Simulation summary

r²SCAN+rVV10 predicts that Co2Se2ICl (space group Pmm2) has a states at the Fermi level of 0.12 per eV per atom. r²SCAN+rVV10 gives C10H11ClN2O2S (space group P-1) an elastic constant (C11) of 16.9 GPa, an elastic constant (C12) of 7.9 GPa, an elastic constant (C13) of 5.9 GPa, an elastic constant (C22) of 19.1 GPa, an elastic constant (C23) of 8.2 GPa and an elastic constant (C33) of 36.2 GPa. r²SCAN+rVV10 gives MnSe5 (space group P2/m) a nearest neighbours (Mn–Se) of 2.48 Å and a nearest neighbours (Se–Se) of 2.63 Å. r2SCAN meta-GGA gives Sn8PdCa4 (space group Pmm2) a volume of 26.9 Å³/atom.